First-principles data

With PBEsol, we obtain for the rutile polymorph of TiO2 ((110) film at +1% biaxial strain, space group Imma) (remark: not checked against measurements) a strain energy with respect to the stress-free structure of 8.3 meV per formula unit and a ½(σ_11 + σ_22) in the film plane (positive when tensile) of 4.2 GPa.